r²SCAN gives Ir₂PdGa₃ [P4/mmm, No. 123] a ΔE_f of -0.49 eV per atom.
r²SCAN gives NaKS [F4̄3m, No. 216] a density of 1.803 g/cm3, an average distance from each atom to its closest neighbor of 3.042 Å, a lattice parameter a of 7.026 Å and a mean distance between the potassium site and the 4 closest atoms of 3.042 Å.